crystal; system; theory; shortest Ce–O bond distance to the ligand [angstrom]; longest Ce–O_lig bond length [angstrom]; d_min(Ce–OH2) [angstrom]; longest Ce–O(aqua) distance [angstrom]
aqueous [Ce(O2)(H2O)7]²⁺; "distorted tricapped trigonal prismatic, singlet, ligand bound by 2 O; ligand, in any protonation state: peroxide"; B3LYP-D4/C-PCM with no outer waters; 2.140; 2.147; 2.522; 2.619